| Compound | Symmetry | Case | Functional | MLIP-BTE average phonon linewidth normalized by frequency at room temperature [%] |
|---|---|---|---|---|
| LaAuTe2 | P212121, No. 19 | temperature: 300 | Boltzmann equation in PET-MAD, on a structure that the potential relaxed and DFT didn't | 20.2 |
| NaLiCrO4 | R-3 | temperature: 300 | Boltzmann equation in PET-MAD, on a structure that the potential relaxed and DFT didn't | 11.4 |
| KZnVO4 | Pna21, No. 33 | temperature: 300 | Boltzmann equation in PET-MAD, on a structure that the potential relaxed and DFT didn't | 12.6 |
| Na3TlGeO4 | Cc, No. 9 | temperature: 300 | Boltzmann equation in PET-MAD, on a structure that the potential relaxed and DFT didn't | 8.1 |
| Cs3NaPbO4 | P212121, No. 19 | temperature: 300 | Boltzmann equation in PET-MAD, on a structure that the potential relaxed and DFT didn't | 8.3 |